First-principles data

α-cristobalite SiO₂(101) with a single-silanol density of 4.9 × 10^14 cm⁻², etch step (*O)3SiF + FNO(g) → (*O)2SiF2 + *ONO (FNO breaking the Si-O back bond), 1.63 nm² slab cell / ωB97M-V//r2SCAN+rVV10 (remark: r2SCAN+rVV10 missed its lab check on barriers; a lower path may exist) / activation barrier (from the adsorbed state): 0.87 eV / transition-state energy (relative to the separated reactants): 0.41 eV / reverse barrier: 0.15 eV / overall barrier (largest rise from any state to a later one): 0.87 eV